r²SCAN ΔSCF run on amorphous ternary oxide containing indium and zinc in a mole ratio of 2 to 1, In atom (with a share of the trapped electrons; neighbours O at 2.13, 2.17, 2.19 and 2.33 Å; nearest metal In at 2.98 Å; 3.35 Å from the defect) at interstitial H (charge -1; as a hydroxyl; nearest metals In at 2.4 Å, In at 2.5 Å, Zn at 2.6 Å, In at 2.7 Å and In at 2.8 Å) (remark: not checked against measurements; a learned potential made the glass; it may ionize in a larger cell; metals trap two of the electrons, and in HSE06 such forms are almost never as stable as charge +1; includes a lasting rearrangement of the glass; without the cell's charged background, about 0.2 eV higher per unit of positive charge) finished: core-electron binding energy shift ΔCEBE of In 3d from the In mean in the defect-free film = -0.24 eV
HSE06 ΔSCF on r²SCAN geometries run on amorphous mixed oxide of indium, gallium and zinc in the atomic proportions 5:1:6, In atom (with a share of the trapped electrons; neighbours O at 2.20, 2.20, 2.21 and 2.60 Å; nearest metal In at 3.06 Å; 1.67 Å from the defect) at an O vacancy (charge 0; the missing O was bonded to 2 In and 2 Zn; nearest metals In at 1.7 Å, Zn at 1.7 Å, In at 2.4 Å, Zn at 2.7 Å and Zn at 3.1 Å) (remark: not checked against measurements; a learned potential made the glass) finished: core-electron binding energy shift ΔCEBE of In 3d from the In mean in the defect-free film = -0.44 eV
r²SCAN ΔSCF run on amorphous ternary oxide containing indium and gallium in a mole ratio of 3 to 1, In atom (neighbours O at 2.09, 2.14, 2.20, 2.28 and 2.51 Å; H at 1.86 Å; nearest metal In at 3.06 Å; 1.86 Å from the defect) at an O vacancy holding one H (charge +1; as H on metal; the missing O was bonded to 3 In and 1 Ga; nearest metals In at 2.0 Å, In at 2.4 Å, Ga at 2.5 Å, In at 2.6 Å and In at 2.8 Å) (remark: not checked against measurements; a learned potential made the glass; includes a lasting rearrangement of the glass; without the cell's charged background, about 0.2 eV higher per unit of positive charge) finished: core-electron binding energy shift ΔCEBE of In 3d from the In mean in the defect-free film = 0.01 eV